At the r2SCAN on HSE06 geometries level, a C interstitial (C_i) in diamond (carbon) (charge +1, spin 1/2, about D2 symmetry, nucleus: C with 4 C at 1.41 to 1.58 Å, 1.41 Å from the atom with the most spin, mean of 4 alike) shows a N↑ − N↓ in the atom's Voronoi cell of 0.012 electrons.
At the r2SCAN on HSE06 geometries level, an O interstitial paired with an O interstitial (O_i–O_i) in low quartz (silicon dioxide) (charge -1, spin 1/2, about C1 symmetry, nucleus: Si with 5 O at 1.63 to 1.97 Å, 2.72 Å from the atom with the most spin) shows a N↑ − N↓ in the atom's Voronoi cell of -0.002 electrons.
At the r2SCAN on HSE06 geometries level, substitutional Tc (TcSi) in silicon (Si) (charge 0, spin 1/2, about D2d symmetry, nucleus: Si with 4 Si at 2.36 Å, 5.93 Å from the atom with the most spin, mean of 4 alike) shows a N↑ − N↓ in the atom's Voronoi cell of 0.004 electrons.
At the r2SCAN on HSE06 geometries level, the Ge vacancy paired with a F interstitial (V_Ge–F_i) in zincblende Si0.5Ge0.5 (an ordered alloy, charge -2, spin 1/2, about Cs symmetry, nucleus: Ge with 3 Si at 2.39 to 2.45 Å, with the most spin, mean of 2 alike) shows a N↑ − N↓ in the atom's Voronoi cell of 0.205 electrons.